Computed values

wurtzite gallium mononitride, complex of Mg substituting for Ga and Si substituting for Ga, charge 0 | r2SCAN | net Bader charge of one gallium atom located 3.6 Å from the centre of the defect: 1.61 e | ⟨q_Bader⟩ over 2 Ga atoms at 4.2 Å from the defect centre: 1.61 e